Calculated properties

Formula, Space group, Method, Remark, Mixing enthalpy with respect to P3m1 SnSi₃ and P3m1 CSi₃ [meV atom⁻¹]
C₃Si₁₂Sn, P3m1, DFT (PBE), doubtful: it includes the strain energy of another functional's geometry, 40.62